Calculated properties

orthorhombic cesium strontium chloride (Cmcm, No. 63) ((100) plane strained biaxially by +1.5%) was studied in DFT-PBEsol, where its me* equals 0.40 mₑ.
Within WC, alpha-calcium hydride ((010) plane strained biaxially by -2.4%) (remark: doubtful: the result may have an error that comes from the set-up or the analysis) is found to have a me* of 0.71 mₑ.